Simulation summary

Formula	Symmetry	Case	Functional	Remark	Effective mass of electrons [m_0]
Ag$_5$Cl$_2$PS$_4$	Amm2	+3% strain applied along the [001] axis	PBE+D3	-	0.24
PZT 50/50 (Pb$_2$ZrTiO$_6$)	I4/m	(110) biaxial strain, ε = -1%	PBEsol	doubtful	0.77
hexagonal GST-225	-	-	r²SCAN	doubtful: the gap is so narrow that the bands may be inverted	0.05
Al$_4$As$_5$B$_2$P	Cm	-	PBEsol	doubtful: the gap is so narrow that the bands may be inverted	0.29